Calculated properties

At the DFT (r2SCAN) level, hexagonal Dy2Mn12P7 (10-10) (space group P-6, hexagonal) shows an E_surf of 1.55 J/m2.

At the DFT (r2SCAN) level, the (310) surface of Nb8In (space group I4/mmm) shows an E_surf of 2.13 J/m2.

At the r²SCAN+rVV10 level, a (131) slab of orthorhombic bismuth tungstate (Bi2WO6) (space group Aea2, orthorhombic) shows an E_surf of 0.81 J/m2.

According to r²SCAN+rVV10, cubic zirconium oxysulfide (221) has an E_surf of 1.16 J/m2.